DFT results

Cu5Ni [#12], -2.25% equibiaxial strain in (001); GGA-PBEsol; average volume per atom: 10.8 Å³/atom